Computed values

1. ZB indium monophosphide, C_{i}, q = +2: DFT (PBEsol) (remark: from a small supercell, whose images affect the defect strongly) on-site force constant of C along the softest direction 1.5 eV/Å², C self-force constant in the principal direction of intermediate stiffness 1.5 eV/Å², on-site force constant of C along the stiffest direction 48.0 eV/Å²
2. indium gallium oxide (amorphous, 2 In per 1 Ga), O atom (neighbours Ga at 2.03 Å (which has 5 O), Ga at 2.04 Å (5 O), In at 2.18 Å (5 O), In at 2.37 Å (6 O); 2.42 Å from the defect) at interstitial H (charge -1; as H on metal; nearest metals Ga at 1.7 Å, In at 2.2 Å, In at 2.8 Å, Ga at 2.9 Å and Ga at 3.1 Å): LAK ΔSCF on r2SCAN geometries (remark: not checked against measurements; a learned potential made the glass; the structure isn't a minimum in HSE06; usually not the lowest form at this charge; without the cell's charged background, about 0.2 eV higher per unit of positive charge) O 1s binding energy relative to the average for oxygen in the defect-free film -0.12 eV
3. Sc diffusion along the Σ5 (310)[001] symmetric tilt grain boundary in fcc Rh: r2SCAN meta-GGA (remark: this method missed its lab check; may depend on the cell's width) Arrhenius activation energy for diffusion along [001], including any point-defect formation term 2.13 eV, Arrhenius activation energy for diffusion along [1-30], including any point-defect formation term 2.38 eV, activation energy in the easiest direction minus the bulk value -1.38 eV, minimum Qgb plus segregation energy, relative to lattice diffusion -2.16 eV
4. TiO2/SnO2 superlattice (rutile phase, (100) stacking), period of 7 + 1 cation planes, relaxed to zero stress: DFT (PBEsol) (remark: not checked against measurements; the rutile cell can't hold a distortion that may lower it) ΔE relative to 0.875 TiO2 (rutile) + 0.125 SnO2 (rutile) 30.6 meV per formula unit
5. isolated slab with 6 metal-atom layers built from bulk ferroelectric Pca21 Hf0.5Zr0.5O2 in the (010) orientation, peroxo species formed by adding 2 O to each surface of a 27 Å² cell, c-axis polarization, Hf and Zr occupying alternate cation planes: one-shot HSE06 on r2SCAN+rVV10 orbitals and geometries (remark: not checked against measurements; the k-mesh can miss a band edge) ionization energy of the surface with the higher vacuum level 8.77 eV, IP (surface with the lower vacuum level) 7.60 eV, electron affinity (EA) at the higher-vacuum-level face 4.46 eV, electron affinity relative to the lower of the film's two vacuum levels 3.30 eV
6. α-cristobalite SiO2(101) with 4.9 single silanols per nm², band of the torsion of OH bonded to Si (mixed with the bend of OH bonded to Zr; one mode per cell) at the reacting site before the step Zr-O-H* + Hf(NMe2)4 → Zr-O-Hf(NMe2)3* + HNMe2 (earlier: ZrCl4 binds at O-H and loses Cl as HCl, then H2O replaces the grafted group's Cl with OH, releasing HCl (three times)), 1.6 nm² cell: r2SCAN+rVV10 (remark: not checked against measurements) infrared intensity I⊥ (per cell, field perpendicular to the surface plane) 0.1 km/mol
7. zincblende zinc monoselenide, As_{Se}, ground-state configuration in each charge state: DD-r2SCAN (remark: not checked against measurements) defect relaxation volume in charge state -1 at EF = E_VBM 0.2 Å^3, relaxation volume at charge -1, Fermi level at the bottom of the conduction band -11.0 Å^3, change in formation energy per unit tensile biaxial strain in the (001) plane for charge state -1 with the Fermi level at the valence band maximum -1 meV/%, slope of defect formation energy vs. tensile strain, uniaxial stress along [110], charge -1, Fermi level at the valence band edge 0 meV/%
8. TS geometry for migration of atomic boron into the NiSi(010) surface terminated by both Ni and Si, b < a < c, 1.7 × 10¹⁴ cm⁻² B, connecting the most stable on-surface and ≤2.15 Å subsurface sites: rev-vdW-DF2 height of B relative to the top atomic plane of the clean surface -1.04 Å, nearest B–Ni separation 2.01 Å, nearest B–Si separation 2.06 Å, atoms-in-molecules (AIM) charge of boron -0.79 e